At the DFT (r2SCAN) level, a Zn atom (bonded to 4 O; 3.90 Å from the defect) at an O vacancy holding one H (charge -1; as H on metal; the missing O was bonded to 4 Zn; nearest metals Zn at 1.8 Å, Zn at 1.9 Å, Zn at 2.1 Å, Zn at 2.1 Å and Ga at 3.5 Å) in amorphous 5:1:6 indium-gallium-zinc oxide (remark: not checked against measurements; a learned potential made the glass; it may ionize in a larger cell; metals trap two of the electrons, and in HSE06 such forms are almost never as stable as charge +1; without the cell's charged background, about 0.2 eV higher per unit of positive charge; with the core hole its sign may differ) shows an initial-state Zn 1s core-level binding energy shift relative to the Zn average in the defect-free film of 0.12 eV and an initial-state Zn 1s core-level binding energy shift relative to the same atom in the defect-free structure of -0.77 eV.